Computed values

When RuO4 adsorbed on amorphous Si₃N₄ bearing 4.3 fluorine atoms and 4.3 NH groups per square nanometer (surface cell area 1.16 nm²) is calculated with r²SCAN+rVV10 (remark: one patch of a glass that a learned potential made; the slab has a lower form), the nearest-neighbor distance from the molecule's O to surface H is 2.24 Å and the total Bader charge of the adsorbed molecule is -0.07 e.
We ran r²SCAN+rVV10 on MoOCl4 adsorbed on a full inhibitor layer of bis(dimethylamino)dimethylsilane (bound by SiMe2(NMe2)2 + H* → SiC4H12N* + C2H7N; 1.8 per nm²) on non-crystalline Al₂O₃ with 7.2 surface OH groups per square nanometer (surface cell area 1.11 nm²) (remark: one patch of a glass that a learned potential made; the slab has a lower form) and found that its nearest-neighbor distance from the molecule's O to surface H is 2.26 Å, its Δz of the precursor's Mo from the undisturbed layer's top heavy atom, positive above it is 1.1 Å and its total Bader charge of the adsorbed molecule is -0.40 e.
We ran r²SCAN+rVV10 on dicobalt hexacarbonyl tert-butylacetylene adsorbed on non-crystalline SiO₂ with 4.1 surface OH groups per square nanometer (surface cell area 1.45 nm²) (remark: one patch of a glass that a learned potential made; the slab has a lower form) and found that its nearest-neighbor distance from the molecule's O to surface H is 2.08 Å and its total Bader charge of the adsorbed molecule is 0.00 e.